DFT results

- rock-salt TiN [Fm-3m, No. 225], biaxially strained by -0.75% in the (110) plane: MEAM (force field) lowest zone-centre optic mode frequency (negative when imaginary) 544.5 cm⁻¹
- ordered Hg0.5Zn0.5S0.5Te0.5 [P3m1, No. 156]: SevenNet-0 (machine-learned potential) lowest zone-centre optic mode frequency (negative when imaginary) 44.78 cm⁻¹
- HfSSe [P2_1/m, No. 11]: PBE+D3(BJ) lowest zone-centre optic mode frequency (negative when imaginary) 58.66 cm⁻¹
- ordered Sn0.5Ge0.5O [P4/nmm, No. 129], +3% (001) biaxial strain, out-of-plane dimension fixed: LDA lowest zone-centre optic mode frequency (negative when imaginary) -106.4 cm⁻¹
- CaTiO3 [Pm-3m, No. 221], using the SrTiO3 cell parameters: GGA-PBEsol lowest zone-centre optic mode frequency (negative when imaginary) -160.8 cm⁻¹
- Cd3Mg4S4Se3 [R3m, No. 160]: SevenNet-l3i5+D3(BJ) (machine-learned potential) lowest zone-centre optic mode frequency (negative when imaginary) 19.95 cm⁻¹
- BaGeF6 [R-3m, No. 166], biaxially strained by +0.8% in the (0001) plane: MACE-MPA-0 (machine-learned potential) lowest zone-centre optic mode frequency (negative when imaginary) 36.42 cm⁻¹
- L10 FePt, biaxially strained by -1.6% in the (001) plane: GGA-PBE lowest zone-centre optic mode frequency (negative when imaginary) 156.2 cm⁻¹
- TaCo2Al [P4/mmm, No. 123]: GGA-PBEsol lowest zone-centre optic mode frequency (negative when imaginary) 143.1 cm⁻¹
- Mn2PdZn [P4/mmm, No. 123]: PET-OMat-S (machine-learned potential) (remark: not the ground state) lowest zone-centre optic mode frequency (negative when imaginary) 133.2 cm⁻¹
- La3RuAl2O9 [P4/mmm, No. 123]: MACE-MPA-0 (machine-learned potential) lowest zone-centre optic mode frequency (negative when imaginary) 37.14 cm⁻¹
- In2Al5P2As5 [R3m, No. 160]: PET-MAD-S 1.6 (machine-learned potential) lowest zone-centre optic mode frequency (negative when imaginary) 33.01 cm⁻¹
- GaAlP2 [P-4m2], +3% uniaxial strain along [100]: GGA-PBEsol lowest zone-centre optic mode frequency (negative when imaginary) 118.9 cm⁻¹
- HfGeSi2O8 [Immm]: RPBE lowest zone-centre optic mode frequency (negative when imaginary) 31.97 cm⁻¹
- Cr4GaSe8 [F-43m, No. 216]: SevenNet-l3i5 (machine-learned potential) lowest zone-centre optic mode frequency (negative when imaginary) 76.98 cm⁻¹
- ordered Si0.75Sn0.25 [P-4m2, No. 115], biaxially strained by +0.8% in the (001) plane: GGA-PBE lowest zone-centre optic mode frequency (negative when imaginary) 99.38 cm⁻¹
- In2CTe [R3m]: MACE-MPA-0 (machine-learned potential) lowest zone-centre optic mode frequency (negative when imaginary) 47.01 cm⁻¹
- wurtzite Si0.5Ge0.5 [P6_3mc, No. 186], biaxially strained by +1.2% in the (0001) plane: GGA-PBEsol lowest zone-centre optic mode frequency (negative when imaginary) 64.97 cm⁻¹
- Mg2AsI [R3m, No. 160]: LDA lowest zone-centre optic mode frequency (negative when imaginary) 38.20 cm⁻¹
- Sc2Al2C2Si [R3m, No. 160]: SevenNet-0 (machine-learned potential) lowest zone-centre optic mode frequency (negative when imaginary) 75.56 cm⁻¹
- YScAlN3 [Imm2, No. 44]: MACE-MPA-0+D3(BJ) (machine-learned potential) lowest zone-centre optic mode frequency (negative when imaginary) -232.8 cm⁻¹
- Na2BaMgP2O8 [P-3, No. 147], biaxially strained by -1.5% in the (0001) plane: GGA-PBE lowest zone-centre optic mode frequency (negative when imaginary) 86.98 cm⁻¹, ⟨ε∞⟩ 2.798, n∞ (orientational average) 1.673, double refraction (ne − no) -0.002
- YInAs4Al2N8 [Cm, No. 8]: PET-MAD-S 1.6 (machine-learned potential) lowest zone-centre optic mode frequency (negative when imaginary) -504.8 cm⁻¹
- Zn2SiO4 [Pbam, No. 55]: GGA-PBEsol lowest zone-centre optic mode frequency (negative when imaginary) 80.95 cm⁻¹, ⟨ε∞⟩ 4.220, n∞ (orientational average) 2.054 [experiment: Zn2SiO4 (willemite): refractive index = 1.691 (natural mineral)]